Computed values

Compound	Case	Method	Remark	Result
a-GaZnO (Ga:Zn = 1:1)	O vacancy holding one H (charge 0; as H on metal; the missing O was bonded to 2 Ga and 2 Zn; nearest metals Ga at 1.6 Å, Ga at 1.7 Å, Zn at 2.1 Å, Zn at 2.4 Å and Zn at 2.9 Å)	HSE06 on r2SCAN geometries	not checked against measurements; a learned potential made the glass; this form is never the stable one in HSE06	standard deviation of the complete electron paramagnetic resonance line shape from hyperfine coupling to indium, gallium and hydrogen nuclei 33.2 mT; second-moment width √M_2 of the full In, Ga and H ESR hyperfine envelope omitting the nucleus with the largest share of M_2 5.0 mT; spin participation ratio (as a fraction of a cell of about 160 atoms) 0.061
a-InGaZnO (In:Ga:Zn = 1:3:2)	interstitial H (charge 0; as H on metal; nearest metals Zn at 1.6 Å, In at 2.2 Å, Ga at 2.5 Å, Ga at 3.1 Å and Ga at 3.2 Å)	LAK on r2SCAN geometries	not checked against measurements; a learned potential made the glass; the structure isn't a minimum in HSE06; this form is never the stable one in HSE06	standard deviation of the complete electron paramagnetic resonance line shape from hyperfine coupling to indium, gallium and hydrogen nuclei 7.0 mT; second-moment width √M_2 of the full In, Ga and H ESR hyperfine envelope omitting the nucleus with the largest share of M_2 4.7 mT; spin participation ratio (as a fraction of a cell of about 170 atoms) 0.080
a-InZnO (In:Zn = 2:1)	interstitial H (charge 0; as H on metal; nearest metals Zn at 1.7 Å, Zn at 2.4 Å, In at 2.8 Å, In at 3.1 Å and Zn at 3.2 Å)	LAK on r2SCAN geometries	not checked against measurements; a learned potential made the glass; the structure isn't a minimum in HSE06; this form is never the stable one in HSE06	standard deviation of the complete electron paramagnetic resonance line shape from hyperfine coupling to indium, gallium and hydrogen nuclei 18.8 mT; second-moment width √M_2 of the full In, Ga and H ESR hyperfine envelope omitting the nucleus with the largest share of M_2 7.9 mT; spin participation ratio (as a fraction of a cell of about 170 atoms) 0.033
a-InGaZnO (In:Ga:Zn = 3:2:1)	O vacancy holding one H (charge 0; as H on metal; the missing O was bonded to 2 In, 1 Ga and 1 Zn; nearest metals Ga at 1.9 Å, In at 2.4 Å, Zn at 2.5 Å, In at 2.6 Å and In at 3.6 Å)	HSE06 on r2SCAN geometries	not checked against measurements; a learned potential made the glass; it may ionize in a larger cell; this form is never the stable one in HSE06	standard deviation of the complete electron paramagnetic resonance line shape from hyperfine coupling to indium, gallium and hydrogen nuclei 549.5 mT; second-moment width √M_2 of the full In, Ga and H ESR hyperfine envelope omitting the nucleus with the largest share of M_2 9.7 mT; spin participation ratio (as a fraction of a cell of about 170 atoms) 0.026
a-GaZnO (Ga:Zn = 1:5)	interstitial H (charge 0; as H on metal; nearest metals Zn at 1.7 Å, Zn at 1.7 Å, Zn at 2.4 Å, Ga at 3.0 Å and Ga at 3.3 Å)	r²SCAN	not checked against measurements; a learned potential made the glass; this form is never the stable one in HSE06	standard deviation of the complete electron paramagnetic resonance line shape from hyperfine coupling to indium, gallium and hydrogen nuclei 10.2 mT; second-moment width √M_2 of the full In, Ga and H ESR hyperfine envelope omitting the nucleus with the largest share of M_2 1.3 mT; spin participation ratio (as a fraction of a cell of about 150 atoms) 0.068
amorphous InGaZnO4 quenched at 3 K/ps	O vacancy (charge +1; the missing O was bonded to 1 In, 1 Ga and 2 Zn; nearest metals Zn at 1.9 Å, Ga at 2.0 Å, In at 2.5 Å, Zn at 2.9 Å and Ga at 3.7 Å)	LAK on r2SCAN geometries	not checked against measurements; a learned potential made the glass; this form is never the stable one in HSE06	standard deviation of the complete electron paramagnetic resonance line shape from hyperfine coupling to indium, gallium and hydrogen nuclei 127.7 mT; second-moment width √M_2 of the full In, Ga and H ESR hyperfine envelope omitting the nucleus with the largest share of M_2 14.3 mT; spin participation ratio (as a fraction of a cell of about 170 atoms) 0.032
amorphous Ga-Zn oxide (Ga:Zn = 1:2)	interstitial H (charge 0; as H on metal; nearest metals Zn at 1.9 Å, Zn at 1.9 Å, Zn at 2.8 Å, Ga at 2.9 Å and Ga at 3.4 Å)	r²SCAN	not checked against measurements; a learned potential made the glass; the structure isn't a minimum in HSE06; this form is never the stable one in HSE06	standard deviation of the complete electron paramagnetic resonance line shape from hyperfine coupling to indium, gallium and hydrogen nuclei 16.3 mT; second-moment width √M_2 of the full In, Ga and H ESR hyperfine envelope omitting the nucleus with the largest share of M_2 0.8 mT; spin participation ratio (as a fraction of a cell of about 160 atoms) 0.038
amorphous In-Ga-Zn oxide (In:Ga:Zn = 1:1:4)	interstitial H (charge 0; as H on metal; nearest metals Zn at 1.8 Å, Zn at 2.1 Å, Ga at 2.4 Å, Zn at 2.4 Å and Zn at 2.9 Å)	r²SCAN	not checked against measurements; a learned potential made the glass; this form is never the stable one in HSE06	standard deviation of the complete electron paramagnetic resonance line shape from hyperfine coupling to indium, gallium and hydrogen nuclei 17.9 mT; second-moment width √M_2 of the full In, Ga and H ESR hyperfine envelope omitting the nucleus with the largest share of M_2 3.8 mT; spin participation ratio (as a fraction of a cell of about 160 atoms) 0.040
amorphous In-Ga-Zn oxide (In:Ga:Zn = 1:3:6)	O vacancy (charge +1; the missing O was bonded to 1 In, 1 Ga and 2 Zn; nearest metals Zn at 1.8 Å, Zn at 1.9 Å, Ga at 2.3 Å, In at 2.5 Å and Zn at 2.8 Å)	HSE06 on r2SCAN geometries	not checked against measurements; a learned potential made the glass; this form is never the stable one in HSE06	standard deviation of the complete electron paramagnetic resonance line shape from hyperfine coupling to indium, gallium and hydrogen nuclei 3.6 mT; second-moment width √M_2 of the full In, Ga and H ESR hyperfine envelope omitting the nucleus with the largest share of M_2 2.5 mT; spin participation ratio (as a fraction of a cell of about 150 atoms) 0.057
amorphous In-Ga-Zn oxide (In:Ga:Zn = 1:4:1)	O vacancy (charge +1; the missing O was bonded to 1 In and 2 Ga; nearest metals Ga at 1.8 Å, Ga at 2.0 Å, In at 3.1 Å, Ga at 3.2 Å and Zn at 3.3 Å)	LAK on r2SCAN geometries	not checked against measurements; a learned potential made the glass; this form is never the stable one in HSE06	standard deviation of the complete electron paramagnetic resonance line shape from hyperfine coupling to indium, gallium and hydrogen nuclei 113.5 mT; second-moment width √M_2 of the full In, Ga and H ESR hyperfine envelope omitting the nucleus with the largest share of M_2 7.3 mT; spin participation ratio (as a fraction of a cell of about 170 atoms) 0.028
a-InGaZnO (In:Ga:Zn = 2:1:3)	O vacancy holding one H (charge 0; as H on metal; the missing O was bonded to 2 In, 1 Ga and 1 Zn; nearest metals Zn at 2.1 Å, In at 2.2 Å, In at 2.2 Å, Ga at 2.2 Å and Zn at 3.4 Å)	HSE06 on r2SCAN geometries	not checked against measurements; a learned potential made the glass; this form is never the stable one in HSE06	standard deviation of the complete electron paramagnetic resonance line shape from hyperfine coupling to indium, gallium and hydrogen nuclei 151.3 mT; second-moment width √M_2 of the full In, Ga and H ESR hyperfine envelope omitting the nucleus with the largest share of M_2 40.2 mT; spin participation ratio (as a fraction of a cell of about 160 atoms) 0.051
a-InZnO (In:Zn = 1:3)	O vacancy (charge +1; the missing O was bonded to 1 In and 3 Zn; nearest metals Zn at 1.9 Å, Zn at 1.9 Å, Zn at 2.5 Å, In at 2.6 Å and In at 3.3 Å)	LAK on r2SCAN geometries	not checked against measurements; a learned potential made the glass; it may ionize in a larger cell; this form is never the stable one in HSE06	standard deviation of the complete electron paramagnetic resonance line shape from hyperfine coupling to indium, gallium and hydrogen nuclei 12.7 mT; second-moment width √M_2 of the full In, Ga and H ESR hyperfine envelope omitting the nucleus with the largest share of M_2 11.1 mT; spin participation ratio (as a fraction of a cell of about 150 atoms) 0.090
a-InGaZnO (In:Ga:Zn = 1:2:1)	O vacancy (charge +1; the missing O was bonded to 1 In, 2 Ga and 1 Zn; nearest metals Ga at 1.8 Å, In at 1.9 Å, Ga at 2.1 Å, Zn at 2.5 Å and Zn at 3.5 Å)	r²SCAN	not checked against measurements; a learned potential made the glass; this form is never the stable one in HSE06	standard deviation of the complete electron paramagnetic resonance line shape from hyperfine coupling to indium, gallium and hydrogen nuclei 124.0 mT; second-moment width √M_2 of the full In, Ga and H ESR hyperfine envelope omitting the nucleus with the largest share of M_2 40.5 mT; spin participation ratio (as a fraction of a cell of about 170 atoms) 0.052
a-InGaZnO (In:Ga:Zn = 5:1:6)	O vacancy (charge +1; the missing O was bonded to 4 Zn; nearest metals Zn at 1.8 Å, Zn at 1.8 Å, Zn at 1.9 Å, Zn at 2.1 Å and Ga at 3.4 Å)	LAK on r2SCAN geometries	not checked against measurements; a learned potential made the glass; it may ionize in a larger cell; this form is never the stable one in HSE06	standard deviation of the complete electron paramagnetic resonance line shape from hyperfine coupling to indium, gallium and hydrogen nuclei 16.1 mT; second-moment width √M_2 of the full In, Ga and H ESR hyperfine envelope omitting the nucleus with the largest share of M_2 12.6 mT; spin participation ratio (as a fraction of a cell of about 160 atoms) 0.089
a-InGaZnO (In:Ga:Zn = 3:1:1)	O vacancy holding two H (charge +1; as two H on metals; the missing O was bonded to 1 In and 3 Zn; nearest metals Zn at 2.0 Å, Zn at 2.1 Å, In at 2.2 Å, Zn at 2.8 Å and Zn at 3.3 Å)	LAK on r2SCAN geometries	not checked against measurements; a learned potential made the glass; the structure isn't a minimum in HSE06; this form is never the stable one in HSE06	standard deviation of the complete electron paramagnetic resonance line shape from hyperfine coupling to indium, gallium and hydrogen nuclei 12.0 mT; second-moment width √M_2 of the full In, Ga and H ESR hyperfine envelope omitting the nucleus with the largest share of M_2 6.8 mT; spin participation ratio (as a fraction of a cell of about 170 atoms) 0.071
amorphous In-Ga-Zn oxide (In:Ga:Zn = 1:1:2)	interstitial H (charge 0; as H on metal; nearest metals Zn at 1.7 Å, Zn at 2.0 Å, Ga at 2.6 Å, Ga at 3.3 Å and In at 3.3 Å)	HSE06 on r2SCAN geometries	not checked against measurements; a learned potential made the glass; the structure isn't a minimum in HSE06; this form is never the stable one in HSE06	standard deviation of the complete electron paramagnetic resonance line shape from hyperfine coupling to indium, gallium and hydrogen nuclei 17.5 mT; second-moment width √M_2 of the full In, Ga and H ESR hyperfine envelope omitting the nucleus with the largest share of M_2 9.8 mT; spin participation ratio (as a fraction of a cell of about 160 atoms) 0.026
a-InGaO (In:Ga = 1:5)	O vacancy holding two H (charge +1; as H2; the missing O was bonded to 3 Ga; nearest metals Ga at 2.2 Å, Ga at 2.2 Å, Ga at 2.5 Å, In at 3.5 Å and Ga at 3.7 Å)	HSE06 on r2SCAN geometries	not checked against measurements; a learned potential made the glass; it may ionize in a larger cell; this form is never the stable one in HSE06	standard deviation of the complete electron paramagnetic resonance line shape from hyperfine coupling to indium, gallium and hydrogen nuclei 64.3 mT; second-moment width √M_2 of the full In, Ga and H ESR hyperfine envelope omitting the nucleus with the largest share of M_2 37.3 mT; spin participation ratio (as a fraction of a cell of about 180 atoms) 0.048
amorphous In-Ga-Zn oxide (In:Ga:Zn = 2:3:1)	O vacancy holding two H (charge +1; as H2; the missing O was bonded to 1 In, 2 Ga and 1 Zn; nearest metals Ga at 2.1 Å, Ga at 2.3 Å, In at 2.4 Å, Zn at 2.8 Å and Ga at 3.4 Å)	HSE06 on r2SCAN geometries	not checked against measurements; a learned potential made the glass; this form is never the stable one in HSE06	standard deviation of the complete electron paramagnetic resonance line shape from hyperfine coupling to indium, gallium and hydrogen nuclei 112.9 mT; second-moment width √M_2 of the full In, Ga and H ESR hyperfine envelope omitting the nucleus with the largest share of M_2 54.3 mT; spin participation ratio (as a fraction of a cell of about 170 atoms) 0.030
amorphous Ga-Zn oxide (Ga:Zn = 5:1)	O vacancy (charge +1; the missing O was bonded to 3 Ga; nearest metals Ga at 1.6 Å, Ga at 1.7 Å, Ga at 2.6 Å, Ga at 3.3 Å and Ga at 3.4 Å)	LAK on r2SCAN geometries	not checked against measurements; a learned potential made the glass; the structure isn't a minimum in HSE06; this form is never the stable one in HSE06	standard deviation of the complete electron paramagnetic resonance line shape from hyperfine coupling to indium, gallium and hydrogen nuclei 46.7 mT; second-moment width √M_2 of the full In, Ga and H ESR hyperfine envelope omitting the nucleus with the largest share of M_2 28.5 mT; spin participation ratio (as a fraction of a cell of about 170 atoms) 0.049
a-InGaZnO (In:Ga:Zn = 4:2:3)	interstitial H (charge 0; as H on metal; nearest metals Zn at 1.8 Å, In at 2.0 Å, Zn at 3.1 Å, In at 3.1 Å and Zn at 3.1 Å)	LAK on r2SCAN geometries	not checked against measurements; a learned potential made the glass; the structure isn't a minimum in HSE06; this form is never the stable one in HSE06	standard deviation of the complete electron paramagnetic resonance line shape from hyperfine coupling to indium, gallium and hydrogen nuclei 15.7 mT; second-moment width √M_2 of the full In, Ga and H ESR hyperfine envelope omitting the nucleus with the largest share of M_2 12.0 mT; spin participation ratio (as a fraction of a cell of about 170 atoms) 0.045